Calculated properties

reduced-density amorphous InGaZnO4 (ρ = 5.24 g cm⁻³), O atom (bonded to 2 In and 1 Ga; 3.11 Å from the defect) at an O vacancy holding one H (charge +1; as H on metal; the missing O was bonded to 1 In, 1 Ga and 1 Zn; nearest metals Ga at 1.6 Å, Zn at 2.1 Å, In at 2.5 Å, Zn at 3.0 Å and In at 3.6 Å) by HSE06 on r2SCAN geometries (remark: such values missed their lab check; a learned potential made the glass) => nuclear quadrupole coupling constant C_Q of ¹⁷O 5.73 MHz
amorphous In-Ga-Zn oxide (In:Ga:Zn = 3:1:1), O atom (bonded to 2 In and 2 Ga; 3.82 Å from the defect) at interstitial H (charge +1; as a hydroxyl; nearest metals Zn at 2.4 Å, Zn at 2.4 Å, In at 2.6 Å, Zn at 2.8 Å and Zn at 2.9 Å) by HSE06 on r2SCAN geometries (remark: such values missed their lab check; a learned potential made the glass) => nuclear quadrupole coupling constant C_Q of ¹⁷O 3.82 MHz
In-Ga-Zn oxide (amorphous, 3:1:2 metal atomic ratio), O atom (of a hydroxyl; neighbours Zn at 1.94 Å (which has 4 O), Zn at 2.11 Å (4 O), In at 2.30 Å (6 O); H at 0.975 Å; 0.98 Å from the defect) at interstitial H (charge +1; as a hydroxyl; nearest metals Zn at 2.3 Å, Zn at 2.5 Å, Zn at 2.5 Å, In at 2.6 Å and In at 2.7 Å) by r2SCAN (remark: such values missed their lab check; a learned potential made the glass) => nuclear quadrupole coupling constant C_Q of ¹⁷O -5.32 MHz, EFG asymmetry parameter η 0.50
amorphous Ga2O3, O atom (bonded to 3 Ga; 2.91 Å from the defect) at an O vacancy (charge 0; the missing O was bonded to 3 Ga; nearest metals Ga at 1.4 Å, Ga at 1.5 Å, Ga at 2.3 Å, Ga at 3.2 Å and Ga at 3.6 Å) by LAK on r2SCAN geometries (remark: such values missed their lab check; a learned potential made the glass; the sign means little, as η is near 1) => nuclear quadrupole coupling constant C_Q of ¹⁷O 4.80 MHz
amorphous GaZnO_x (Ga/Zn = 1/2), O atom (bonded to 1 Ga and 3 Zn; to 1 Ga and 2 Zn without the defect; 3.21 Å from the defect) at interstitial H (charge -1; as a hydroxyl; nearest metals Ga at 2.3 Å, Zn at 2.3 Å, Zn at 2.4 Å, Zn at 2.6 Å and Zn at 2.7 Å) by HSE06 on r2SCAN geometries (remark: such values missed their lab check; a learned potential made the glass; metals trap two of the electrons, and in HSE06 such forms are almost never as stable as charge +1; includes a lasting rearrangement of the glass) => nuclear quadrupole coupling constant C_Q of ¹⁷O -3.31 MHz
In-Ga-Zn oxide (amorphous, 5:1:3 metal atomic ratio), O atom (bonded to 4 In; 3.16 Å from the defect) at an O vacancy holding one H (charge +1; as H on metal; the missing O was bonded to 3 In and 1 Zn; nearest metals In at 2.0 Å, In at 2.2 Å, Zn at 2.2 Å, In at 2.7 Å and In at 3.5 Å) by LAK on r2SCAN geometries (remark: such values missed their lab check; a learned potential made the glass; the sign means little, as η is near 1) => nuclear quadrupole coupling constant C_Q of ¹⁷O -1.26 MHz
amorphous In-Ga-Zn oxide (In:Ga:Zn = 10:1:1), O atom (bonded to 4 In; 1.83 Å from the defect) at interstitial H (charge +1; as a hydroxyl; nearest metals In at 2.6 Å, In at 2.6 Å, In at 3.0 Å, In at 3.1 Å and In at 3.2 Å) by LAK on r2SCAN geometries (remark: such values missed their lab check; a learned potential made the glass; includes a lasting rearrangement of the glass) => nuclear quadrupole coupling constant C_Q of ¹⁷O 1.84 MHz
amorphous In-Zn oxide (In:Zn = 2:1), O atom (bonded to 3 In; 3.35 Å from the defect) at an O vacancy (charge +2; the missing O was bonded to 3 In and 1 Zn; nearest metals In at 2.1 Å, In at 2.2 Å, Zn at 2.3 Å, In at 2.7 Å and Zn at 3.2 Å) by HSE06 on r2SCAN geometries (remark: such values missed their lab check; a learned potential made the glass; includes a lasting rearrangement of the glass) => nuclear quadrupole coupling constant C_Q of ¹⁷O 5.40 MHz